Computed values

compound & system & functional & remark & Hf 4f7/2 XPS binding energy referred to the vacuum level of the surface before adsorption and calibrated to a single measured peak [eV] \\
\hline
fluorinated monoclinic HfO2(-111) with a surface F density of 18.3 × 10¹⁴ cm⁻² & surface Hf atom (bonded to 5 F, and to F of the adsorbate; 0.1 Å above the adsorbate-free surface's top heavy atom) beside reacted F2 (split into 2 × F (on Hf)), θ = 0.76 nm⁻² & PBEsol ΔSCF on r²SCAN+rVV10 geometries & its lab check passed, but had no case like this; the surface is metastable, as it has a lower form; its calibration, in a metal, may not carry over; other products may be lower; less sure for a transition metal in a compound & 25.33 \\